r2SCAN+U gives vanadium(II) phosphate in Cmce a mass per unit volume of 4.23 g/cm³ and a formation energy ΔEcp relative to the most competing phases of 25 meV/atom. r²SCAN gives Mg2Al2O5 in P-1 a mass per unit volume of 3.56 g/cm³, a formation energy ΔEcp relative to the most competing phases of 31 meV/atom and a cohesive energy per atom of 5.92 eV atom⁻¹. r²SCAN predicts that Ba3ZrO5 in P2/c has a mass per unit volume of 5.95 g/cm³, a formation energy ΔEcp relative to the most competing phases of 8 meV/atom and a cohesive energy per atom of 6.12 eV atom⁻¹. r²SCAN predicts that FeNiAl2 in Fm-3m has a mass per unit volume of 5.91 g/cm³, a formation energy ΔEcp relative to the most competing phases of 36 meV/atom, a cohesive energy per atom of 4.57 eV atom⁻¹ and a DOS at the Fermi level of 0.31 per eV per atom. r2SCAN+U gives Cu4FeTiO6 in C2/m a mass per unit volume of 5.37 g/cm³ and a formation energy ΔEcp relative to the most competing phases of 24 meV/atom. r2SCAN+U+rVV10 gives Ta2VO7 in Pnna a mass per unit volume of 7.76 g/cm³ and a formation energy ΔEcp relative to the most competing phases of 47 meV/atom. r²SCAN gives Y2MgO4 in Pbam a mass per unit volume of 5.13 g/cm³, a formation energy ΔEcp relative to the most competing phases of 140 meV/atom and a cohesive energy per atom of 6.52 eV atom⁻¹. r²SCAN predicts that GaHf3N5 in Cmcm has a mass per unit volume of 10.98 g/cm³, a formation energy ΔEcp relative to the most competing phases of 141 meV/atom and a cohesive energy per atom of 6.56 eV atom⁻¹.